NaLiMgCoF6 in No. 146 by r²SCAN+rVV10 => magnetic moment per atom 0.3 μB per atom
NpPt (010) in No. 63, d_slab = 5.1 Å by DFT-LDA => magnetic moment per atom 2.0 μB per atom
clinopyroxene cobalt metagermanate (001), d_slab = 4.9 Å by DFT (PBEsol) => magnetic moment per atom 0.6 μB per atom
SrMn2Si2 in No. 69 by AM05 => magnetic moment per atom 0.7 μB per atom
PuMn2Si2 (100) in No. 139, d_slab = 3.8 Å by DFT (r2SCAN) (remark: doubtful) => magnetic moment per atom 0.2 μB per atom
florenskyite (TiFeP), (001) slab, d_slab = 6.7 Å by DFT (r2SCAN) (remark: doubtful) => magnetic moment per atom 0.7 μB per atom
ZrMnGe2 in P4/nmm by r²SCAN+rVV10 => magnetic moment per atom 0.6 μB per atom
Mn2AlGa5 in C222 by HISS => magnetic moment per atom 1.0 μB per atom
AlB2-type uranium disilicide (11-20), d_slab = 4.0 Å by DFT (r2SCAN) => magnetic moment per atom 0.7 μB per atom
CrRh2, (001) film, about 11 Å thick by DFT (r2SCAN) (remark: doubtful) => magnetic moment per atom 0.7 μB per atom
CrIr5RhPd in No. 123 by DFT (r2SCAN) (remark: doubtful) => magnetic moment per atom 0.0 μB per atom
RhCo5Ni2 (100) in No. 59, d_slab = 6.0 Å by DFT (r2SCAN) => magnetic moment per atom 1.5 μB per atom